crystal	space group	system	method	remark	result	expt.
WMo3S3Te5	Pm	at 1 GPa	rev-vdW-DF2	doubtful	hole eff. mass (directional harmonic avg.) 1.994 m_e	-
Si2GeSn	P-4m2	+0.5% biaxial strain in the (110) plane	GFN1-xTB (tight binding)	-	lowest Γ-point phonon frequency excluding acoustic modes (imaginary reported as negative) 39.21 cm^-1	-
CoCu	P-6m2	-	EAM (force field)	-	elastic modulus C44 49.45 GPa	-
6H-SiC	-	+4.5% biaxial strain in the (0001) plane, other dimensions held	HSE06@PBE	-	calculated minimum direct band gap 4.036 eV	unstrained SiC (3C, F-43m): smallest direct gap 6.0 eV (298 K)
Cd6TeS3Se2	Cm	+1% biaxial strain in the (001) plane, other dimensions held	r2SCAN	-	E_strain 1.949 meV per atom; average in-plane stress (tensile positive) 1.107 GPa	-
Si5C3Ge2	I-4m2	at 3 GPa	PBE	-	a-axis lattice constant 3.342 angstrom; c 24.78 angstrom; mass density 3.861 g cm⁻³; mean nearest-neighbour distance 2.048 angstrom; minimum first-shell distance around C 1.944 angstrom; maximum distance from C to its first-shell neighbors 1.957 angstrom	-
C	-	2D slab	PBE	-	lowest Γ-point phonon frequency excluding acoustic modes (imaginary reported as negative) 870.6 cm^-1	-
Hf2CN	P4/mmm	-	LDA	doubtful: it includes the strain energy of another functional's geometry	ΔE vs. R-3m order -4.190 meV per atom	-
TaVSe5	I4mm	at 3 GPa	PBE	-	total magnetic moment per atom 0.00 μ_B/atom	-
InAl5N3As3	P3m1	at 8 GPa	PBE+D3(BJ)	-	average volume per atom 14.8 Å³ per atom	-
WMo3S8	Imm2	-0.5% biaxial strain in the (010) plane	vdW-DF-C09	-	hole eff. mass (directional harmonic avg.) 0.701 m_e	-
SiGe	P-3m1	on the lattice of SiSn	PBE	-	elastic modulus C44 32.70 GPa; Poisson's ratio from the Hill-averaged bulk and shear moduli -0.091; longitudinal wave velocity of the polycrystalline aggregate 4.714 km s⁻¹; aggregate shear-wave velocity VS 3.469 km s⁻¹; Debye temperature ΘD from the average sound velocity 368.5 K	-